First-principles data

an optimally tuned hybrid with spin-orbit coupling run on Ti3GeO8 (space group C222) finished: theoretical band gap = 4.39 eV
r²SCAN+rVV10 run on Y2MgTe4 (space group R-3m) finished: formation energy = -1.43 eV/atom
DFT (r2SCAN) run on (101)-oriented Ga3Pt4Y2 surface (space group Cmce) finished: surface energy = 1.33 J/m2
DFT (r2SCAN) run on (10-14)-oriented InKO2 surface (space group R-3m) finished: ionization potential = 4.50 eV
DFT (r2SCAN) run on Ir7AgN16 (space group P1) finished: magnetic moment = 0.00 μB/atom
hybrid DFT (HSE06) run on RbO3 (space group P21) finished: theoretical least direct gap = 3.65 eV, theoretical band gap with spin-orbit coupling = 3.03 eV
r²SCAN+rVV10 run on BiGa2P (space group I-42d), H interstitial (remark: may include the filling of a band) finished: binding energy of one added H atom = -1.39 eV
learned potential, on a structure that it relaxed and DFT didn't run on (001)-oriented NiCo4Zr5 surface (space group P4/mmm), slab: large finished: adsorption energy of O by a learned potential, on a structure that it relaxed and DFT didn't = -3.71 eV
DFT (r2SCAN) run on (010)-oriented SiPN3 surface (space group Cc) finished: surface energy = 1.68 J/m2
hybrid DFT (HSE06) run on CsK2BS3 (space group Pmmn) finished: theoretical band gap = 3.53 eV
DFT (r2SCAN) run on AlTi12Si3C8 (space group P6_3/mmc) finished: shear modulus = 147 GPa, Young's modulus = 349 GPa
HSE06+D3 run on Mo3N2 (space group R-3m) finished: theoretical band gap = 0.00 eV
r²SCAN+rVV10 run on Li4OI2 (space group I4/mmm) finished: shear modulus = 18 GPa, Young's modulus = 43 GPa
Boltzmann transport at a constant relaxation time (r²SCAN's bands fitted to HSE06's, with spin-orbit coupling) run on Cu2MgSnTe4 (space group I-42m), temperature: 300, bands: hse06, doping: 20 finished: Seebeck coefficient with 10²⁰ electrons per cm³ at 300 K from the bands alone = -74 μV/K, conductivity mass with 10²⁰ electrons per cm³ at 300 K = 0.33 mₑ, complexity factor with 10²⁰ electrons per cm³ at 300 K = 2.1, peak power factor with electrons at 300 K for 10 fs = 5.4 μW/(cm K²), peak power factor with electrons at 300 K for 10 fs along the best axis = 6.1 μW/(cm K²), ratio of the best axis's peak power factor with electrons at 300 K to the worst axis's at that doping = 1.5
harmonic phonons (r²SCAN, with PBEsol+U's Born charges) run on Sn16MgCu12Ca3O48 (space group Fmm2), element: Mg finished: lowest optical phonon at Γ (negative if imaginary) by r2SCAN = 35 cm⁻¹, highest phonon at Γ without the LO shift by r2SCAN = 719 cm⁻¹, lowest phonon among the waves that double the cell (negative if imaginary) by r2SCAN = 38 cm⁻¹, most imaginary phonon (negative, or 0 if there is none) by r2SCAN = 0 cm⁻¹, top of the phonon spectrum by r2SCAN = 719 cm⁻¹, mean phonon frequency by r2SCAN = 350 cm⁻¹
DFT (r2SCAN) run on TaTi2C3 (space group C2/c) finished: magnetic moment = 0.00 μB/atom
r²SCAN+rVV10 run on AgPrAsP (space group Pnma) finished: volume = 21.2 Å³/atom
DFT (r2SCAN) run on scheelite-type sodium dysprosium tungstate (space group I-4) finished: electronic permittivity by r2SCAN = 3.78
DFT (r2SCAN) run on MAX-phase niobium gallium carbide finished: magnetic moment = 0.00 μB/atom
DFT (r2SCAN) run on (10-10)-oriented Zn3Pt2Sm surface (space group P6/mmm) finished: adsorption energy of whole CH4 in r2SCAN = -0.18 eV
DFT (r2SCAN) run on Cu2GeTe3 (space group Imm2), (010) surface finished: work function = 4.66 eV
r²SCAN+rVV10 run on rhombohedral molybdenum disulfide finished: magnetic moment = 0.00 μB/atom
r²SCAN+rVV10 run on GaBaN (space group C2/m) finished: magnetic moment = 0.00 μB/atom
r²SCAN+rVV10 run on AlMg3Ca2 (space group P6_3/mmc) finished: magnetic moment = 0.00 μB/atom